{"formula": "GeSn2N4", "sg": "P21/m", "xc": "B3LYP", "calculated direct band gap [eV]": 2.249}
{"formula": "Fe2CoMnB4", "sg": "Pm", "xc": "PET-OMat-S (machine-learned potential)", "mean atomic volume [Å^3/atom]": 8.0}